Simulation summary

SnCl2 (10-11) (P-3m1, no. 164) / r2SCAN+rVV10 / surface energy 0.10 J/m2
Ca3Al2Te2O12 (01-1) (P1, no. 1) / r²SCAN / surface energy 1.32 J/m2
RaPdSi (P213), (201) surface / r²SCAN / surface energy 0.86 J/m2
Zr4BN (101) (P4122, no. 91) / r²SCAN / surface energy 2.12 J/m2